DFT results

compound	space group	case	theory	isotropic HFCC for ¹³C [MHz]	dipolar ¹³C hyperfine coupling constant T (A∥ = a_iso + 2T) [MHz]	spin-up minus spin-down electron count in the atom's Voronoi cell [electrons]
cubic carbon (C)	Fd-3m, #227	substitutional Cl, charge -2, spin 1/2, about Cs symmetry, nucleus: C with 4 C at 1.48 to 1.56 Å, 1.48 Å from the atom with the most spin, mean of 2 alike	PBEsol on HSE06 geometries	-13.7	0.88	0.005